Simulation summary

DFT-r2SCAN gives TaNbMo6 (#38) a mean Bader charge (Ta) of 0.48 e, a mean Bader charge (Nb) of 0.57 e and a mean Bader charge (Mo) of -0.18 e.

r2SCAN with spin–orbit coupling gives Rb2SrZn2Se4 (C2/m) a valence spin splitting of 0.00 meV, a valence spin splitting coefficient α of 0.00 eV Å, a conduction spin splitting of 0.00 meV and a conduction spin splitting coefficient α of 0.00 eV Å.

DFT-HSE06 gives Mg2AsH (#11) a computed least direct gap of 2.67 eV and a computed band gap with spin-orbit coupling of 2.51 eV.

DFT-r2SCAN gives Mg2Am3Sb3O14 (#166) a field gradient Vzz (Sb) of -15.0 ×10²¹ V/m², a field gradient's asymmetry (Sb) of 0.21, a quadrupole coupling size (Sb) of 197 MHz and a highest NQR line (Sb) of 58.4 MHz.

DFT-r2SCAN predicts that Li3Pa2US6 (#12) has a nearest neighbours (Li–S) of 2.69 Å, a nearest neighbours (Pa–S) of 2.77 Å and a nearest neighbours (U–S) of 2.79 Å.

DFT-r2SCAN predicts that ZrCrCo4 (F-43m) has an interband ε2 (3 eV) of 18 and an interband ε2 (5 eV) of 9.3.

DFT-r2SCAN predicts that Ca2ScAg3 (#123) has an interband ε2 (3 eV) of 4.4 and an interband ε2 (5 eV) of 4.0.

DFT-HSE06 predicts that Li4Mn3O7 (#2) has a computed least direct gap of 2.93 eV.